Cd₄ZnSe₄Te in R3m, +2% [0001] uniaxial strain, lateral dimensions fixed | PBE | strain energy: 2.351 meV atom⁻¹ | axial stress under uniaxial loading (tensile positive): 1.455 GPa
Pb2ZrNbO6 in P4/mmm, +3% uniaxial strain along [110] | SevenNet-l3i5 (machine-learned potential) | strain energy: 5.432 meV atom⁻¹ | axial stress under uniaxial loading (tensile positive): 4.085 GPa
calcium lanthanum sulfide in I4̄2d, (001) in-plane biaxial strain of -1% | SevenNet-0 (machine-learned potential) | strain energy: 1.834 meV atom⁻¹ | mean biaxial stress (tension positive): -1.284 GPa
LiNi3Cu3Sn in Amm2, -2.4% biaxial strain in the (100) plane | SevenNet-0 (machine-learned potential) | strain energy: 10.53 meV atom⁻¹ | mean biaxial stress (tension positive): -6.132 GPa
PbSn₂O₃ (lead tin oxide) in P4/nmm, -0.75% axial strain in the [001] direction | LDA | strain energy: 0.105 meV atom⁻¹ | axial stress under uniaxial loading (tensile positive): -0.262 GPa
titanium dioxide in P3₂21, (112̄0) in-plane biaxial strain of -2.4% | GFN1-xTB (tight binding) | strain energy: 2.694 meV atom⁻¹ | mean biaxial stress (tension positive): -0.394 GPa
Pt4S3Se3Te2 in Pm, +1.5% uniaxial strain along [100] | PBE+D3(BJ) | strain energy: 0.570 meV atom⁻¹ | axial stress under uniaxial loading (tensile positive): 0.634 GPa
SnGeO₄ in Cmmm, +1.5% axial strain in the [001] direction | PET-MAD-S 1.6 (machine-learned potential) | strain energy: 2.565 meV atom⁻¹ | axial stress under uniaxial loading (tensile positive): 5.032 GPa
TiVSi4 in Amm2, -2.4% biaxial strain in the (010) plane | PBEsol (remark: doubtful) | strain energy: 12.82 meV atom⁻¹
Co2Ge in Pnma, -2% biaxial strain in the (010) plane | PET-OMat-S (machine-learned potential) | strain energy: 8.567 meV atom⁻¹ | mean biaxial stress (tension positive): -6.215 GPa
TaMo₃S₅Se₃ in P3m1, +3% biaxial strain parallel to (0001), zero out-of-plane strain | PET-OMat-S+D3(BJ) (machine-learned potential) | strain energy: 25.36 meV atom⁻¹ | mean biaxial stress (tension positive): 6.918 GPa
GaAlSb₂ (gallium aluminum antimonide) in P3m1, (112̄0) in-plane biaxial strain of -4.5% | PBE | strain energy: 39.13 meV atom⁻¹ | mean biaxial stress (tension positive): -4.505 GPa
NbCoTe₂ (niobium cobalt telluride), atomically thin sheet, under an in-plane biaxial strain of -1% | MACE-MPA-0 (machine-learned potential) | strain energy: 2.400 meV atom⁻¹ | average in-plane stress (tensile positive): -1.258 N/m
Co-Ni compound Co₅Ni in P2/m, (001) in-plane biaxial strain of -1.5% | CHGNet 0.3.0 (machine-learned potential) | strain energy: 4.389 meV atom⁻¹ | mean biaxial stress (tension positive): -4.536 GPa
Ca2LaCP in P4mm, +0.75% biaxial strain in the (001) plane | r2SCAN | strain energy: 0.729 meV atom⁻¹ | mean biaxial stress (tension positive): 0.617 GPa
Ge₃Si in P4̄m2, (100) in-plane biaxial strain of -2% | LDA | strain energy: 10.12 meV atom⁻¹ | mean biaxial stress (tension positive): -3.907 GPa